r2SCAN meta-GGA predicts that Zr4TiSnO12 (P21) has a density of 5.74 g/cm³, an energy relative to competing phases of 51 meV per atom and a cohesive energy per atom of 6.91 eV per atom. DFT (PBEsol) predicts that Cu3Sn2Si3P6 (I-43m) has a density of 4.74 g/cm³ and an energy relative to competing phases of 43 meV per atom. r2SCAN meta-GGA gives rhombohedral Y₂ThSi₁₂O₄ (R3̄m) a density of 3.84 g/cm³, an energy relative to competing phases of 20 meV per atom and a cohesive energy per atom of 5.68 eV per atom. r²SCAN+rVV10 predicts that xenotime YPO₄ (I4₁/amd) has a density of 4.29 g/cm³, an energy relative to competing phases of -211 meV per atom and a cohesive energy per atom of 6.57 eV per atom. Experiment gives it a density of 4.25 g/cm³ (xenotime). r2SCAN meta-GGA gives Ga (Fm-3m) a density of 6.49 g/cm³, a cohesive energy per atom of 2.70 eV per atom and an electronic DOS g(EF) of 0.40 per eV per atom. As measured, Ga (complex, Cmce) has a density of 5.91 g/cm³ (298 K). As measured, Ga (pseudotetragonal, Cmce) has a cohesive energy of 64.9 kcal/mol (heat of sublimation). r²SCAN+rVV10 gives monoclinic KInSb₄ (C2) a density of 4.94 g/cm³, an energy relative to competing phases of 42 meV per atom and a cohesive energy per atom of 2.71 eV per atom. r²SCAN+U gives monoclinic Lu₅Mo₂O₁₂ (C2) a density of 8.74 g/cm³ and an energy relative to competing phases of -1 meV per atom. r2SCAN meta-GGA gives monoclinic LiCuO₂ (C2/m) a density of 4.58 g/cm³, an energy relative to competing phases of 26 meV per atom and a cohesive energy per atom of 4.04 eV per atom. r²SCAN+rVV10 predicts that rhombohedral NaSbSe₂ (R3̄m) has a density of 4.95 g/cm³, an energy relative to competing phases of 24 meV per atom and a cohesive energy per atom of 3.06 eV per atom. In the lab, NaSbSe2 (β, NaCl type, high-temperature modification, Fm-3m) shows a density of 4.73 g/cm³ (X-ray density). r2SCAN meta-GGA gives monoclinic NaRuO₂ (C2/m) a density of 6.02 g/cm³, an energy relative to competing phases of 62 meV per atom, a cohesive energy per atom of 4.57 eV per atom and an electronic DOS g(EF) of 0.11 per eV per atom. r²SCAN+rVV10 predicts that monoclinic CaSb₂S₄ (C2/m) has a density of 3.44 g/cm³, an energy relative to competing phases of 40 meV per atom and a cohesive energy per atom of 3.77 eV per atom. r2SCAN meta-GGA predicts that tetragonal CaTi₃In₂ (P4/mmm) has a density of 5.36 g/cm³, a cohesive energy per atom of 3.74 eV per atom and an electronic DOS g(EF) of 0.757 per eV per atom. r2SCAN meta-GGA gives hexagonal Sc₄SiB₄S (P6̄m2) a density of 3.56 g/cm³, an energy relative to competing phases of 143 meV per atom, a cohesive energy per atom of 5.85 eV per atom and an electronic DOS g(EF) of 0.43 per eV per atom. r²SCAN+rVV10 predicts that tetragonal Nd₈Th (I4/mmm) has a density of 7.42 g/cm³, an energy relative to competing phases of 27 meV per atom and an electronic DOS g(EF) of 1.37 per eV per atom. r2SCAN meta-GGA gives orthorhombic PrScO₃ (Pnma) a density of 5.92 g/cm³ and an energy relative to competing phases of -59 meV per atom. Measurements on it find a density of 5.965 g/cm³ (perovskite, from unit-cell volume). r2SCAN meta-GGA predicts that orthorhombic NaPbMgInSe₄ (Imma) has a density of 5.83 g/cm³, an energy relative to competing phases of 46 meV per atom and a cohesive energy per atom of 3.26 eV per atom. r²SCAN+rVV10 gives triclinic Na₅InP₆O₁₈ (P1) a density of 3.02 g/cm³ and a cohesive energy per atom of 5.03 eV per atom. r²SCAN+rVV10 predicts that triclinic Be₂(BO₃)(OH)·H₂O (P1) has a density of 2.09 g/cm³, an energy relative to competing phases of -1 meV per atom and a cohesive energy per atom of 5.37 eV per atom. In the lab, Be2(BO3)(OH)(H2O) (berborite, 1T, P3) shows a density of 2.05 g/cm³ (calculated from X-ray cell). r2SCAN meta-GGA gives tetragonal CuFeSe₂ (P4̄2m) a density of 5.36 g/cm³, an energy relative to competing phases of -21 meV per atom and a cohesive energy per atom of 3.79 eV per atom. When CuFeSe2 (eskebornite, Pm-3m) is measured, the density is 5.35 g/cm³ (directly measured). r2SCAN meta-GGA gives hexagonal LaZn₂ (P6₃/mmc) a density of 7.17 g/cm³, an energy relative to competing phases of 50 meV per atom, a cohesive energy per atom of 2.64 eV per atom and an electronic DOS g(EF) of 0.46 per eV per atom. r2SCAN meta-GGA predicts that orthorhombic Sc₃Bi₂Se (Fddd) has a density of 7.05 g/cm³, an energy relative to competing phases of 47 meV per atom, a cohesive energy per atom of 4.33 eV per atom and an electronic DOS g(EF) of 0.44 per eV per atom. r2SCAN meta-GGA predicts that Ni3CdZn2Al12 (I4/mcm) has a density of 4.42 g/cm³, an energy relative to competing phases of 68 meV per atom, a cohesive energy per atom of 3.60 eV per atom and an electronic DOS g(EF) of 0.32 per eV per atom. r²SCAN+U predicts that AlVO4 (P3121) has a density of 2.54 g/cm³ and an energy relative to competing phases of 31 meV per atom. r²SCAN+rVV10 predicts that Ga9As8N (P1) has a density of 5.47 g/cm³, an energy relative to competing phases of 84 meV per atom and a cohesive energy per atom of 3.53 eV per atom.